First-principles data

| crystal | space group | system | method | remark | result |
|---|---|---|---|---|---|
| W3Ti2SiC6 | P-62m | - | DFT-r2SCAN | - | density of states within about 0.4 eV of the Fermi level 0.361 states/eV per atom |
| CuZnAl4 | I422 | - | DFT-PBEsol | - | density of states within about 0.4 eV of the Fermi level 0.290 states/eV per atom |
| Bi2SbSe3 | P-3m1 | Ge substituting for Sb, 1 in 4 | DFT-PBEsol | - | density of states within about 0.4 eV of the Fermi level 0.504 states/eV per atom |
| trigonal HfTi2N3 | P-3m1, No. 164 | neutral Vac_{N} center (next to 3 Hf and 3 Ti), 24-atom simulation cell | LAK | - | density of states within about 0.4 eV of the Fermi level 0.404 states/eV per atom |
| hexagonal CaMg2 | P6_3/mmc, No. 194 | neutral Vac_{Mg} center (6-fold site), 36-atom simulation cell | r2SCAN+D4 | - | density of states within about 0.4 eV of the Fermi level 0.612 states/eV per atom |
| tetragonal Mg4P2Se | P4/mmm, No. 123 | neutral P_{Se} center, 28-atom simulation cell | DFT-r2SCAN | - | density of states within about 0.4 eV of the Fermi level 0.430 states/eV per atom |
| SrPd2Ge2 | I4/mmm | La substituting for Sr, 1 in 5 | DFT-PBEsol | - | density of states within about 0.4 eV of the Fermi level 0.554 states/eV per atom |
| monoclinic Hf2MoWO10 | Cm, No. 8 | neutral Vac_{Hf} center (site 1 of 2), 28-atom simulation cell | LDA+U | doubtful: the average over energy may be far from the value at the Fermi level itself, and can even change the other way | density of states within about 0.4 eV of the Fermi level 0.042 states/eV per atom |
| tetragonal Hf2TiN3 | I4/mmm, No. 139 | - | DFT-PBE | - | density of states within about 0.4 eV of the Fermi level 0.354 states/eV per atom |
| hexagonal BaNbO3 | P6_3/mmc, No. 194 | - | DFT (LDA) | - | density of states within about 0.4 eV of the Fermi level 0.220 states/eV per atom |
| IrRhAl2 | P4/mmm | neutral Al vacancy, 32-atom cell | DFT-r2SCAN | - | density of states within about 0.4 eV of the Fermi level 0.153 states/eV per atom |
| rhombohedral WCo2Ni2Si7 | R3m, No. 160 | - | DFT-r2SCAN | - | density of states within about 0.4 eV of the Fermi level 0.304 states/eV per atom |
| L10 MnGa | P4/mmm | Mo substituting for Mn, under +1.5% of biaxial strain in the (001) plane, 6.25% Mo | DFT-PBEsol | - | density of states within about 0.4 eV of the Fermi level 0.554 states/eV per atom; spin polarisation near the Fermi level -27.25 %; net spin moment of the cell 37.36 μB; largest spin moment on one atom 2.509 μB |
| tetragonal CaAgCoAs2 | I-4m2, No. 119 | - | DFT-PBE | - | density of states within about 0.4 eV of the Fermi level 0.690 states/eV per atom; largest spin moment on one atom 1.236 μB |
| 6R-calcium disilicide | - | Sn_{Si} center (site 1 of 2), site fraction 1/16 | DFT-PBEsol | doubtful | density of states within about 0.4 eV of the Fermi level 0.195 states/eV per atom |
| cubic Na2CdPb | F-43m, No. 216 | Bi_{Cd} center, site fraction 1/8 | DFT-PBE | - | density of states within about 0.4 eV of the Fermi level 0.272 states/eV per atom |